Relaxed structures from a DFT study of the aqueous cleavage of the Si-Si bond of SiF3-Si(SiH3)(GeH3)2 (a cluster model of SiGe) by HF; 3 further explicit waters

They can include metastable forms and fragments. Learned potentials proposed many of the starting structures.

The reactants' complex (4 F, 2 Ge, 16 H, 3 O and 3 Si atoms, singlet), relaxed in B3LYP-D4 in a continuum of water:
28
pbc="F F F"
F -1.344 -2.079 -3.256
Si -0.31 -1.554 -2.127
F 0.679 -0.622 -2.982
F 0.514 -2.887 -1.777
Si -1.492 -0.558 -0.397
Si -3.74 -0.672 -1.059
Ge -1.161 -1.84 1.604
Ge -0.825 1.732 -0.167
F 1.684 -0.733 -0.344
O 3.273 2.174 1.436
O 2.096 -0.14 2.344
O 2.77 1.28 -1.018
H -4.153 -2.084 -1.272
H -4.593 -0.082 0.007
H -3.959 0.087 -2.318
H 0.079 -2.743 1.487
H -2.401 -2.719 1.864
H -0.973 -0.877 2.792
H -2.081 2.577 0.127
H 0.167 1.89 0.996
H -0.176 2.247 -1.467
H 2.135 1.863 -1.466
H 2.827 1.411 1.883
H 2.75 2.953 1.681
H 1.246 -0.033 2.799
H 1.857 -0.466 1.452
H 2.982 1.725 -0.143
H 2.148 0.151 -0.678

The products' complex (4 F, 2 Ge, 16 H, 3 O and 3 Si atoms, singlet), relaxed in B3LYP-D4 in a continuum of water:
28
pbc="F F F"
F 0.133 3.428 3.047
Si 0.105 2.321 1.849
F -0.929 2.617 0.624
F 1.328 3.144 1.036
Si -0.159 -0.428 -1.426
Si -1.283 -2.005 -2.745
Ge -0.007 1.649 -2.603
Ge 2.042 -1.216 -0.922
F -1.124 1.483 2.669
O 0.391 -1.433 2.543
O -2.077 -1.057 2.383
O 1.05 0.938 1.926
H -2.653 -1.537 -3.087
H -0.539 -2.23 -4.013
H -1.402 -3.309 -2.038
H 0.443 1.384 -4.056
H 1.024 2.591 -1.953
H -1.371 2.369 -2.649
H 2.899 -0.112 -0.27
H 2.753 -1.676 -2.212
H 1.995 -2.42 0.047
H -0.918 -0.239 -0.164
H 0.737 -2.053 1.874
H -0.658 -1.395 2.452
H -2.42 -1.251 1.495
H -1.986 -0.08 2.417
H 1.914 0.998 1.489
H 0.71 -0.481 2.289

An intermediate (4 F, 2 Ge, 16 H, 3 O and 3 Si atoms, singlet), relaxed in B3LYP-D4 in a continuum of water:
28
pbc="F F F"
F 2.495 -0.641 -1.373
Si 2.158 -0.663 0.246
F 3.087 -1.732 1.068
F 3.297 0.571 0.498
Si 0.43 0.586 1.216
Si -1.173 -0.801 2.208
Ge 1.317 2.078 2.863
Ge -0.584 1.955 -0.468
F 1.03 -1.985 -0.079
O -2.99 -1.23 -1.447
O -0.639 -2.034 -2.06
O 0.589 -0.269 -3.428
H -1.868 -1.654 1.211
H -0.529 -1.696 3.209
H -2.2 0.008 2.918
H 0.185 2.754 3.669
H 2.224 1.328 3.863
H 2.157 3.192 2.203
H -1.611 2.916 0.17
H 0.492 2.807 -1.177
H -1.313 1.129 -1.547
H 1.376 -0.19 -2.856
H -2.93 -0.281 -1.244
H -3.287 -1.642 -0.619
H -1.577 -1.71 -1.787
H -0.061 -2.065 -1.245
H 0.134 0.585 -3.345
H -0.207 -1.315 -2.666

An intermediate (4 F, 2 Ge, 16 H, 3 O and 3 Si atoms, singlet), relaxed in B3LYP-D4 in a continuum of water:
28
pbc="F F F"
F 1.235 4.275 -0.272
Si 1.223 2.703 -0.385
F 2.299 2.361 -1.498
F 1.749 2.002 0.922
Si 0.344 -1.344 0.301
Si -0.097 -3.629 0.614
Ge 2.75 -1.438 0.286
Ge -0.022 -1.266 -2.082
F -0.137 2.153 -0.951
O -0.6 3.15 1.504
O -3.231 0.713 -0.516
O -1.662 0.741 1.534
H -1.544 -3.952 0.413
H 0.217 -4.084 2.004
H 0.645 -4.569 -0.284
H 3.374 -2.676 -0.423
H 3.397 -0.211 -0.412
H 3.358 -1.454 1.718
H -1.521 -1.014 -2.431
H 0.74 -0.106 -2.78
H 0.354 -2.537 -2.902
H -2.331 0.747 0.759
H -1.273 3.813 1.276
H -1.255 1.665 1.577
H -4.092 0.291 -0.362
H -2.792 0.155 -1.182
H -0.899 0.061 1.217
H -0.228 3.448 2.352
